Formula & Case & Method & Remark & Result \\
\hline
non-crystalline SiO$_{2}$ with 4.1 surface OH groups per square nanometer & reaction O-H* + AlMe2(OiPr) → O-AlMe(OiPr)* + CH4 (AlMe2(OiPr) = isopropoxodimethylaluminium) at a full inhibitor layer of bis(dimethylamino)dimethylsilane (bound by SiMe2(NMe2)2 + H* → SiC4H12N* + C2H7N; 2.1 per nm²), 1.45 nm² cell, gas at 10 Pa & transition-state theory on r²SCAN+rVV10 & not checked against measurements; one patch of a glass that a learned potential made; the slab has a lower form; with estimated vibrations & log10(ν / s⁻¹) of the reaction out of the adsorbed state at 250 °C 14.4 \\
pristine W(110) & reaction Hf(MeCp)2Me2 → C14H19Hf* + H* (by C-H scission; Hf(MeCp)2Me2 = dimethylbis(methylcyclopentadienyl)hafnium) at a full inhibitor layer of bis(dimethylamino)dimethylsilane (bound by SiMe2(NMe2)2 → SiC4H12N* + C2H6N*; 1.3 per nm²), less one molecule per cell,, 1.48 nm² cell, gas at 10 Pa & transition-state theory on optB88-vdW//r²SCAN+rVV10 & not checked against measurements; a higher saddle may lie on the way; with estimated vibrations & log10 of the site-normalised net rate (s⁻¹) at 150 °C, parallel reactions not considered 4.1; log10 of the site-normalised net rate (s⁻¹) at 250 °C, parallel reactions not considered 4.1; log10 of the site-normalised net rate (s⁻¹) at 350 °C, parallel reactions not considered 4.0 \\
bare Ru(10-10) & reaction MoCl5 → MoCl4* + Cl* at a full inhibitor layer of (dimethylamino)trimethylsilane (bound by SiMe3(NMe2) → SiC5H14N* + ½ H2; 2.2 per nm²), less one molecule per cell,, 0.92 nm² cell & r²SCAN+rVV10 & r2SCAN+rVV10's magnetism here may be an artefact & QTAIM charge of the reacting Mo atom at the transition state 1.32 e; QTAIM charge of the reacting Cl atom at the transition state -0.50 e \\
bare TiN(100) & (dimethylamino)dimethyl(3,3,3-trifluoropropyl)silane adsorbed, 1.16 nm² cell & optB88-vdW//r²SCAN+rVV10 & not checked against measurements & ΔE$_{ads}$ for the molecularly adsorbed state (negative = stable) -1.37 eV \\
pristine Cu(111) & reaction [C2H3O2]* + CoCp(CO)2 → [C2H3O2]Co(C5H5)(CO)* + CO (CoCp(CO)2 = dicarbonyl(cyclopentadienyl)cobalt) at a full inhibitor layer of acetic acid (bound by AcOH → C2H3O2* + ½ H2; 6.7 per nm²), 1.48 nm² cell, gas at 10 Pa & transition-state theory on rev-vdW-DF2//r²SCAN+rVV10 & not checked against measurements; its electronic state is in doubt; with estimated vibrations & log10 of the site-normalised net rate (s⁻¹) at 150 °C, parallel reactions not considered -18.0; log10 of the site-normalised net rate (s⁻¹) at 250 °C, parallel reactions not considered -14.7; log10 of the site-normalised net rate (s⁻¹) at 350 °C, parallel reactions not considered -12.4 \\
pristine Ta(110) & reaction Hf(NMe2)4 → C8H23HfN4* + H* (by C-H scission; Hf(NMe2)4 = tetrakis(dimethylamido)hafnium), 1.23 nm² cell & optB88-vdW//r²SCAN+rVV10 & r2SCAN+rVV10 missed its lab check on barriers & reaction barrier from the adsorbed state 0.48 eV; E$_{TS}$ − E(separated reactants) -2.43 eV \\
amorphous MoO$_{3}$ surface bearing 4.1 OH groups per square nanometer, a model of the native oxide on Mo metal & reaction Ru(EtCp)2 → C14H17Ru* + H* (by C-H scission; Ru(EtCp)2 = bis(ethylcyclopentadienyl)ruthenium) at a full inhibitor layer of pyridine (bound by pyridine → C5H4N* + H*; 2.0 per nm²), 1.46 nm² cell & optB88-vdW//r²SCAN+rVV10 & not checked against measurements; a structure isn't fully relaxed; its electronic state is in doubt; one patch of a glass that a learned potential made & ΔE$_{rxn}$ (separated reactants → adsorbed products) 1.17 eV \\
non-crystalline Al$_{2}$O$_{3}$ with 7.2 surface OH groups per square nanometer & reaction WF6 → WF5* + F* at a full inhibitor layer of (dimethylamino)trimethylsilane (bound by SiMe3(NMe2) + H* → SiC3H9* + C2H7N; 2.7 per nm²), 1.11 nm² cell, gas at 10 Pa & transition-state theory on rev-vdW-DF2//r²SCAN+rVV10 & not checked against measurements; one patch of a glass that a learned potential made; the slab has a lower form; with estimated vibrations & log10 of the rate constant from the adsorbed state in s⁻¹ at 400 °C 0.5 \\
Si$_{0.5}$Ge$_{0.5}$(100) with Si–Ge dimers each carrying OH on the Si and H on the Ge, the OH alternating sides along the row & reaction Ge-H* + Ru(tmm)(CO)3 → Ge-Ru(CO)3(tmm·H)* (Ru(tmm)(CO)3 = tricarbonyl(trimethylenemethane)ruthenium) at a full inhibitor layer of (dimethylamino)trimethylsilane (bound by SiMe3(NMe2) + H* → SiC3H9* + C2H7N; 3.3 per nm²), less one molecule per cell,, 1.22 nm² cell, gas at 10 Pa & transition-state theory on rev-vdW-DF2//r²SCAN+rVV10 & not checked against measurements; from a constrained structure, not a true saddle; one random arrangement of the alloy; with estimated vibrations & log10 of the rate constant from the adsorbed state in s⁻¹ at 250 °C -0.9 \\
amorphous HfO2 with 6.7 OH per nm² & reaction O-H* + HfCp(NMe2)3 → O-Hf(C5H5)(NMe2)2* + HNMe2 (HfCp(NMe2)3 = (cyclopentadienyl)tris(dimethylamido)hafnium) at a full inhibitor layer of 1-octanethiol (bound by OctSH + OH* → C8H17S* + H2O; 4.2 per nm²), less one molecule per cell,, 1.19 nm² cell & r²SCAN+rVV10 & a surface atom is drawn up, over an unknown barrier; one patch of a glass that a learned potential made & reacting H-N distance at the transition state 1.29 Å; reacting Hf-O distance at the transition state 3.90 Å; reacting O-H distance at the transition state 1.25 Å; reacting Hf-N distance at the transition state 2.18 Å \\
amorphous WO3 with 4.1 OH per nm² (a model of tungsten's native oxide) & reaction O-[C6H11]* + MoCl5 → O-MoCl4* + [C6H11]Cl at a full inhibitor layer of 3-hexyne (bound by hexyne + H* → C6H11*; 2.7 per nm²), less one molecule per cell,, 1.46 nm² cell, gas at 10 Pa & transition-state theory on rev-vdW-DF2//r²SCAN+rVV10 & not checked against measurements; a higher saddle may lie on the way; from a constrained structure, not a true saddle; may be too low, as electrons probably enter the slab's coarsely sampled conduction band; one patch of a glass that a learned potential made; with estimated vibrations & log10 of the rate constant from the adsorbed state in s⁻¹ at 400 °C -10.1 \\
pristine Mo(110) & reaction C8H10N* + H2 → PhNMe2 + H* at a full inhibitor layer of N,N-dimethylaniline (bound by PhNMe2 → C8H10N* + ½ H2; 2.0 per nm²), 1.54 nm² cell, gas at 10 Pa & transition-state theory on optB88-vdW//r²SCAN+rVV10 & r2SCAN+rVV10 missed its lab check on layers' densities and losses & Arrhenius E$_{a}$ of the reaction from the adsorbed state at 250 °C 0.60 eV; log10 of the rate constant from the adsorbed state in s⁻¹ at 250 °C 4.0; log k$_{b}$ (base 10, backward reaction, s⁻¹) at 250 °C 4.6; E$_{A}$ (Arrhenius) for volatile product desorption at 250 °C 2.36 eV; log10[k$_{des}$(product) (s⁻¹)] at 250 °C -2.5; log10 of the reaction probability at 250 °C -15.4 \\
silicon (100)-(2×1) surface in which every dimer carries one OH group and one hydrogen atom (OH always on the same side of the row) & reaction Si-H* + Ru(tmm)(CO)3 → Si-Ru(CO)3(tmm·H)* (Ru(tmm)(CO)3 = tricarbonyl(trimethylenemethane)ruthenium) at a full inhibitor layer of (dimethylamino)trimethylsilane (bound by SiMe3(NMe2) + H* → SiC3H9* + C2H7N; 3.4 per nm²), 1.18 nm² cell, gas at 10 Pa & transition-state theory on rev-vdW-DF2//r²SCAN+rVV10 & not checked against measurements; a surface atom is drawn up, over an unknown barrier; an electron may have moved between the precursor and the surface; from a constrained structure, not a true saddle; its electronic state is in doubt; other bonds change too; the final products' energy is unknown; with estimated vibrations & log10 of the site-normalised net rate (s⁻¹) at 150 °C, parallel reactions not considered -68.1; log10 of the site-normalised net rate (s⁻¹) at 250 °C, parallel reactions not considered -55.3; log10 of the site-normalised net rate (s⁻¹) at 350 °C, parallel reactions not considered -46.6 \\